Simulation summary

Task: estimate the HISS result for interstitial H near the SiO2/Si(001) interface (0.6 Å from interface 1 in a-SiO2, bonded to 2 Si for q = +1 and to 1 Si for q = -1) (remark: one site in one model; its depth differs with its charge; the same calculation in HSE06 missed its lab check).
Answer: thermodynamic charge-state transition energy (+1/-1) from the top of the silicon valence band 1.12 eV

Q: What does r2SCAN give for a vacant Si site near the boundary between Al2O3 and a Si(001) substrate (8.6 Å into the Si from interface 2, the lower (001) face of Si against Al2O3, at a site bonded to 4 Si) (remark: one site in one model; a broken-symmetry spin state; the same calculation in HSE06 missed its lab check)?
A: The thermodynamic charge-state transition energy (+1/0) from the top of the silicon valence band is 0.04 eV and the thermodynamic charge-state transition energy (0/-1) from the top of the silicon valence band is 0.48 eV.